Computed values

| Crystal | Symmetry | Case | Functional | Computed Eg (direct) [eV] | measured |
|---|---|---|---|---|---|
| rhombohedral scandium(III) bromide (ScBr₃) | #148 | two-dimensional (2D) nanosheet, 1-layer-thick film | DFT-LDA | 3.014 | bulk ScBr3 (R-3): optical gap 3.5 eV (p to d band edge, approximate, optical absorption) |
| (100)-oriented tetragonal In₄GaAsSb₄ surface | #119 | thickness t = 9.0 Å | HSE06 hybrid DFT | 1.138 | - |